| formula | symmetry | system | functional | remark | result |
|---|---|---|---|---|---|
| Sn6H14O5 | C2 | pressurized to 3 GPa | r2SCAN+D3(BJ) | - | calculated smallest direct gap 1.766 eV |
| MnFe3PtNi3 | Imm2 | -1% biaxial strain in the (001) plane | PET-OMat-S (machine-learned potential) | - | volume 11.9 Å³/atom |
| Cd4ZnSe3STe | C2 | C2-ordered, unlike-pair fraction 40% | optPBE-vdW | doubtful: it includes the strain energy of another functional's geometry | formation energy -0.59 eV/atom |
| ZrNi3Ge2Si2 | Pm | - | LDA | - | calculated band gap 0.00 eV |
| KCd2Ge2As3 | R-3m | - | r2SCAN | - | volume 26.3 Å³/atom |
| Ca2CPNIBr | Pm | - | r2SCAN | - | mean distance from the Ca site to its first shell of neighbours 3.093 Å |
| Ba2Pd4AuP3 | P-4m2 | - | SevenNet-l3i5 (machine-learned potential) | - | volume 20.7 Å³/atom |
| AlAsSe | P21/m | - | RPA@r2SCAN | - | formation energy -0.68 eV/atom |
| Nb2RuCo3 | R-3m | -1.5% biaxial strain in the (0001) plane | r2SCAN | - | strain normal to the (0001) plane 1.424 % |
| Pd8SeS | P-4 | under uniaxial strain of +1.6% in the [100] direction, other dimensions fixed | PBEsol | - | density of states within about 0.2 eV of the Fermi level 0.496 states/eV per atom; energy relative to the unstrained cell 2.787 meV/atom; uniaxial stress, positive in tension 3.683 GPa |
| V7Cu | Im-3m | - | HSE06 | without LO-TO splitting | highest zone-center phonon 316 cm-1 |
| Mg2SeS | P-4m2 | -3% uniaxial strain along [100], other dimensions held | HSE06 | - | calculated band gap 3.80 eV |
| Cs2PbZn2S4 | C2/m | - | r2SCAN | - | calculated smallest direct gap 2.174 eV |
| Hf6PbAs2 | P3 | - | MACE-MPA-0 (machine-learned potential) | - | formation energy -0.47 eV/atom |
| KLa2NbO6 | R3 | - | r2SCAN | - | volume 16.2 Å³/atom |
| monoclinic benzene (C6H6) | - | pressurized to 3 GPa | HSE06+D3 | - | electron effective mass 1.06 m_e |